First-principles data

We ran RPBE//rev-vdW-DF2 on the dissociation of adsorbed HCOOH into adsorbed CHOH and O on Ru(0001) at an EtCp precoverage of 1.3 nm⁻² (surface cell area 1.59 nm²) (remark: not checked against measurements; an adsorbed state may be short-lived) and found that its reaction energy at infinite separation of the adsorbed species is -0.19 eV.